DFT results

crystal	space group	case	theory	result
PtLu<sub>2</sub>	Pnma	-	r²SCAN+rVV10	density ρ 13.27 g/cc; formation energy ΔE<sub>cp</sub> relative to the most competing phases -55 meV/atom; cohesive energy 6.14 eV per atom; D(E<sub>F</sub>) 0.77 per eV per atom
TiH2Se3	P21	element: Se	r²SCAN, initial state alone	mean Se 3d5/2 core-electron binding energy (CEBE) neglecting final-state effects 53.31 eV; initial-state ΔE<sub>B</sub> of Se 3d5/2 (max − min over sites) 0.38 eV
MgDy<sub>2</sub>O<sub>2</sub>Cl<sub>4</sub>	P-4m2	-	r²SCAN+rVV10	density ρ 4.79 g/cc; formation energy ΔE<sub>cp</sub> relative to the most competing phases 66 meV/atom
ZnLiNaS<sub>2</sub>	P3m1	temperature: 300	r2SCAN	cutoff MFP giving half of the total lattice thermal conductivity at 300 K by the BTE with the r2SCAN meta-GGA 22.0 nm
Sn<sub>2</sub>InI<sub>5</sub>	I4/mcm	-	r2SCAN	minimum vertical gap E<sub>g</sub>,dir of the model's initial r²SCAN bands 1.61 eV
NO<sub>3</sub>Br (bromine nitrate)	P2<sub>1</sub>	-	r²SCAN+rVV10	magnetic moment 0.00 μB per atom
SnCuAcSe<sub>3</sub>	Cmcm	-	r²SCAN+rVV10	static dielectric constant κ 33.2
Ag<sub>3</sub>Y<sub>4</sub>Si	P4/mmm	-	r2SCAN	mean atomic volume 23.3 Å³/atom
GaPdRh	Pnma	-	r2SCAN	integrated solar absorptance A<sub>sol</sub> of an optically flat surface 37 %; plasmonic quality factor −ε<sub>1</sub>/ε<sub>2</sub> at 633 nm 0.31; 633 nm reflectivity 63 %; luminous transmittance in daylight (10 nm film) 22 %; polarised reflectance contrast ΔR at 633 nm 7 points; ⟨ε<sub>2</sub>^inter⟩ (λ = 800–2500 nm) 47.0
K<sub>2</sub>NbO<sub>4</sub>H	Cc	-	r2SCAN	mean atomic volume 13.3 Å³/atom
Tl3NbO4	Imm2	-	r2SCAN	formation enthalpy -1.72 eV per atom
Hf2ReRh	Fm-3m	-	phonons alone in PBEsol, at 300 K	300 K mean free path of conduction electrons 36.2 nm